{"compound": "CsZn2InCl8", "space_group": "R-3", "method": "r²SCAN+rVV10 shifted to the HSE06 gap", "refractive index in the long-wavelength limit": 1.79, "high-frequency dielectric constant": 3.21, "real refractive index (589 nm)": 1.82, "birefringence in the long-wavelength limit": 0.004, "birefringence at 589 nm": 0.006, "Abbe no.": 34}
{"compound": "MgMn(SeO₄)₂", "space_group": "I4̄m2", "method": "r²SCAN+U shifted to the HSE06 gap", "refractive index in the long-wavelength limit": 1.81, "high-frequency dielectric constant": 3.29, "real refractive index (589 nm)": 1.84, "birefringence in the long-wavelength limit": 0.109, "birefringence at 589 nm": 0.113, "Abbe no.": 43}
{"compound": "CrV₂O₅", "space_group": "Cc", "method": "r²SCAN+U shifted to the HSE06 gap", "refractive index in the long-wavelength limit": 2.59, "high-frequency dielectric constant": 6.68, "real refractive index (589 nm)": 3.51, "birefringence in the long-wavelength limit": 0.392, "birefringence at 589 nm": 1.258, "photon energy at which the direct absorption coefficient reaches 1 μm⁻¹ [eV]": 1.83}
{"compound": "Na3In3RuO8", "space_group": "R-3m", "method": "r²SCAN shifted to the HSE06 gap", "refractive index in the long-wavelength limit": 1.94, "high-frequency dielectric constant": 3.76, "real refractive index (589 nm)": 2.00, "birefringence in the long-wavelength limit": 0.189, "birefringence at 589 nm": 0.224, "photon energy at which the direct absorption coefficient reaches 1 μm⁻¹ [eV]": 2.83}
{"compound": "K₃La₃HfS₈", "space_group": "R3̄m", "method": "r²SCAN+rVV10 shifted to the HSE06 gap", "refractive index in the long-wavelength limit": 2.18, "high-frequency dielectric constant": 4.75, "real refractive index (589 nm)": 2.30, "birefringence in the long-wavelength limit": 0.166, "birefringence at 589 nm": 0.212, "Abbe no.": 12}
{"compound": "KCd₄V₃O₁₂", "space_group": "Cc", "method": "r²SCAN shifted to the HSE06 gap", "refractive index in the long-wavelength limit": 2.02, "high-frequency dielectric constant": 4.07, "real refractive index (589 nm)": 2.08, "birefringence in the long-wavelength limit": 0.069, "birefringence at 589 nm": 0.078, "Abbe no.": 24}
{"compound": "ordered MoSe₁.₅S₀.₅", "space_group": "P6̄m2", "method": "r²SCAN+rVV10 shifted to the HSE06 gap", "refractive index in the long-wavelength limit": 3.62, "high-frequency dielectric constant": 13.1, "real refractive index (589 nm)": 4.48, "birefringence in the long-wavelength limit": 0.786, "birefringence at 589 nm": 1.464, "photon energy at which the direct absorption coefficient reaches 1 μm⁻¹ [eV]": 1.71}
{"compound": "stibnite-type BiSbSe₃", "method": "r²SCAN+rVV10 shifted to the HSE06 gap", "refractive index in the long-wavelength limit": 3.90, "high-frequency dielectric constant": 15.2, "real refractive index (589 nm)": 5.13, "birefringence in the long-wavelength limit": 0.562, "birefringence at 589 nm": 1.488, "photon energy at which the direct absorption coefficient reaches 1 μm⁻¹ [eV]": 1.44}
{"compound": "Y6CrGe2S14", "space_group": "P1", "method": "r²SCAN shifted to the HSE06 gap", "refractive index in the long-wavelength limit": 2.54, "high-frequency dielectric constant": 6.47, "real refractive index (589 nm)": 2.78, "birefringence in the long-wavelength limit": 0.053, "birefringence at 589 nm": 0.195, "photon energy at which the direct absorption coefficient reaches 1 μm⁻¹ [eV]": 1.74}
{"compound": "CePu₄O₁₀", "space_group": "I4/mmm", "method": "r²SCAN shifted to the HSE06 gap", "refractive index in the long-wavelength limit": 2.33, "high-frequency dielectric constant": 5.45, "real refractive index (589 nm)": 2.45, "birefringence in the long-wavelength limit": 0.050, "birefringence at 589 nm": 0.065, "Abbe no.": 12}
{"compound": "Ba₅Ta₂O₉(O₂)", "space_group": "C2/c", "method": "r²SCAN shifted to the HSE06 gap", "refractive index in the long-wavelength limit": 1.95, "high-frequency dielectric constant": 3.80, "real refractive index (589 nm)": 1.98, "birefringence in the long-wavelength limit": 0.019, "birefringence at 589 nm": 0.021, "Abbe no.": 40}
{"compound": "CsK₂VCl₆", "space_group": "R3", "method": "r²SCAN+U+rVV10 shifted to the HSE06 gap", "refractive index in the long-wavelength limit": 1.62, "high-frequency dielectric constant": 2.64, "real refractive index (589 nm)": 1.65, "birefringence in the long-wavelength limit": 0.006, "birefringence at 589 nm": 0.006, "Abbe no.": 32}
{"compound": "K₂SnAs₂S₆", "space_group": "P3̄", "method": "r²SCAN+rVV10 shifted to the HSE06 gap", "refractive index in the long-wavelength limit": 2.43, "high-frequency dielectric constant": 5.91, "real refractive index (589 nm)": 2.73, "birefringence in the long-wavelength limit": 0.329, "birefringence at 589 nm": 0.557, "photon energy at which the direct absorption coefficient reaches 1 μm⁻¹ [eV]": 2.22}
{"compound": "CsPaCl14", "space_group": "P1", "method": "r²SCAN+rVV10 shifted to the HSE06 gap", "refractive index in the long-wavelength limit": 2.05, "high-frequency dielectric constant": 4.21, "real refractive index (589 nm)": 2.22, "birefringence in the long-wavelength limit": 0.400, "birefringence at 589 nm": 0.547, "photon energy at which the direct absorption coefficient reaches 1 μm⁻¹ [eV]": 2.65}
{"compound": "Ra₂GdCu₂CoO₇", "space_group": "Pmmm", "method": "r²SCAN+U shifted to the HSE06 gap", "refractive index in the long-wavelength limit": 2.49, "high-frequency dielectric constant": 6.18, "real refractive index (589 nm)": 3.10, "birefringence in the long-wavelength limit": 0.419, "birefringence at 589 nm": 0.967, "photon energy at which the direct absorption coefficient reaches 1 μm⁻¹ [eV]": 2.26}
{"compound": "Li₂GaAlSe₄", "space_group": "I4̄", "method": "r²SCAN shifted to the HSE06 gap", "refractive index in the long-wavelength limit": 2.24, "high-frequency dielectric constant": 5.03, "real refractive index (589 nm)": 2.35, "birefringence in the long-wavelength limit": 0.014, "birefringence at 589 nm": 0.025, "Abbe no.": 16}
{"compound": "Li₂YInS₄", "space_group": "P2/m", "method": "r²SCAN shifted to the HSE06 gap", "refractive index in the long-wavelength limit": 2.42, "high-frequency dielectric constant": 5.84, "real refractive index (589 nm)": 2.57, "birefringence in the long-wavelength limit": 0.083, "birefringence at 589 nm": 0.108, "photon energy at which the direct absorption coefficient reaches 1 μm⁻¹ [eV]": 2.67}
{"compound": "In(SeO₃)(OH)", "space_group": "P1̄", "method": "r²SCAN shifted to the HSE06 gap", "refractive index in the long-wavelength limit": 1.81, "high-frequency dielectric constant": 3.29, "real refractive index (589 nm)": 1.84, "birefringence in the long-wavelength limit": 0.076, "birefringence at 589 nm": 0.082, "Abbe no.": 37}
{"compound": "Rb₃Pb₂I₂Br₅", "space_group": "I4/mmm", "method": "r²SCAN+rVV10 shifted to the HSE06 gap", "refractive index in the long-wavelength limit": 2.01, "high-frequency dielectric constant": 4.04, "real refractive index (589 nm)": 2.17, "birefringence in the long-wavelength limit": 0.027, "birefringence at 589 nm": 0.010, "photon energy at which the direct absorption coefficient reaches 1 μm⁻¹ [eV]": 2.51}
{"compound": "Re₃Se₄Cl", "space_group": "P1̄", "method": "r²SCAN+rVV10 shifted to the HSE06 gap", "refractive index in the long-wavelength limit": 3.33, "high-frequency dielectric constant": 11.1, "real refractive index (589 nm)": 4.23, "birefringence in the long-wavelength limit": 0.234, "birefringence at 589 nm": 0.698, "photon energy at which the direct absorption coefficient reaches 1 μm⁻¹ [eV]": 1.91}
{"compound": "KTlTcF₆", "space_group": "P3̄1c", "method": "r²SCAN shifted to the HSE06 gap", "refractive index in the long-wavelength limit": 1.58, "high-frequency dielectric constant": 2.51, "real refractive index (589 nm)": 1.60, "birefringence in the long-wavelength limit": 0.014, "birefringence at 589 nm": 0.014, "Abbe no.": 42}
{"compound": "Ba₃Sr₃Sb₂As₄", "space_group": "P6̄2m", "method": "r²SCAN+rVV10 shifted to the HSE06 gap", "refractive index in the long-wavelength limit": 2.83, "high-frequency dielectric constant": 8.01, "real refractive index (589 nm)": 4.26, "birefringence in the long-wavelength limit": 0.769, "birefringence at 589 nm": 3.238, "photon energy at which the direct absorption coefficient reaches 1 μm⁻¹ [eV]": 1.69}
{"compound": "Ba₃SrN₂F₂", "space_group": "Cm", "method": "r²SCAN shifted to the HSE06 gap", "refractive index in the long-wavelength limit": 2.18, "high-frequency dielectric constant": 4.76, "real refractive index (589 nm)": 2.39, "birefringence in the long-wavelength limit": 0.032, "birefringence at 589 nm": 0.042, "photon energy at which the direct absorption coefficient reaches 1 μm⁻¹ [eV]": 2.29}
{"compound": "Lu₂CrH₆", "space_group": "Fm3̄m", "method": "r²SCAN shifted to the HSE06 gap", "refractive index in the long-wavelength limit": 2.91, "high-frequency dielectric constant": 8.45, "real refractive index (589 nm)": 3.21, "photon energy at which the direct absorption coefficient reaches 1 μm⁻¹ [eV]": 1.66, "calculated onset–gap separation (E_onset − E_gap) [eV]": 0.06, "photon energy at which the direct absorption coefficient reaches 10 μm⁻¹ [eV]": 1.91}
{"compound": "CsBiCdTe₃", "space_group": "Cmcm", "method": "r²SCAN shifted to the HSE06 gap + spin-orbit coupling", "refractive index in the long-wavelength limit": 3.44, "high-frequency dielectric constant": 11.8, "real refractive index (589 nm)": 3.49, "birefringence in the long-wavelength limit": 0.786, "birefringence at 589 nm": 1.157, "photon energy at which the direct absorption coefficient reaches 1 μm⁻¹ [eV]": 1.05}
{"compound": "Be₂(AsO₄)(OH)·2H₂O", "space_group": "P2₁/c", "method": "r²SCAN+rVV10 shifted to the HSE06 gap", "refractive index in the long-wavelength limit": 1.54, "high-frequency dielectric constant": 2.37, "real refractive index (589 nm)": 1.55, "birefringence in the long-wavelength limit": 0.029, "birefringence at 589 nm": 0.030, "Abbe no.": 73}
{"compound": "MnPO₄", "space_group": "C2/c", "method": "r²SCAN+U shifted to the HSE06 gap", "refractive index in the long-wavelength limit": 1.91, "high-frequency dielectric constant": 3.64, "real refractive index (589 nm)": 1.99, "birefringence in the long-wavelength limit": 0.223, "birefringence at 589 nm": 0.250, "photon energy at which the direct absorption coefficient reaches 1 μm⁻¹ [eV]": 2.76, "lab value": "MnPO4 (purpurite, Pnma): refractive index 1.85 (single crystal, at 589 nm, least principal value), size of the birefringence 0.07 (at 589 nm)"}
{"compound": "KAc(SO₄)₂", "space_group": "P1̄", "method": "r²SCAN shifted to the HSE06 gap", "refractive index in the long-wavelength limit": 1.66, "high-frequency dielectric constant": 2.74, "real refractive index (589 nm)": 1.67, "birefringence in the long-wavelength limit": 0.025, "birefringence at 589 nm": 0.027, "Abbe no.": 80}
{"compound": "MnFeSi₂O₆", "space_group": "C2/c", "method": "r²SCAN+U shifted to the HSE06 gap", "refractive index in the long-wavelength limit": 1.73, "high-frequency dielectric constant": 3.01, "real refractive index (589 nm)": 1.76, "birefringence in the long-wavelength limit": 0.039, "birefringence at 589 nm": 0.042, "Abbe no.": 48}
{"compound": "Rb₂KZrOF₅", "space_group": "I4mm", "method": "r²SCAN shifted to the HSE06 gap", "refractive index in the long-wavelength limit": 1.50, "high-frequency dielectric constant": 2.24, "real refractive index (589 nm)": 1.51, "birefringence in the long-wavelength limit": 0.078, "birefringence at 589 nm": 0.084, "Abbe no.": 65}
{"compound": "RbPoO₂(OH)", "space_group": "P1̄", "method": "r²SCAN shifted to the HSE06 gap", "refractive index in the long-wavelength limit": 1.88, "high-frequency dielectric constant": 3.52, "real refractive index (589 nm)": 1.92, "birefringence in the long-wavelength limit": 0.117, "birefringence at 589 nm": 0.135, "Abbe no.": 27}
{"compound": "CsRb2MgCl5", "space_group": "Immm", "method": "r²SCAN+rVV10 shifted to the HSE06 gap", "refractive index in the long-wavelength limit": 1.61, "high-frequency dielectric constant": 2.59, "real refractive index (589 nm)": 1.63, "birefringence in the long-wavelength limit": 0.008, "birefringence at 589 nm": 0.009, "Abbe no.": 52}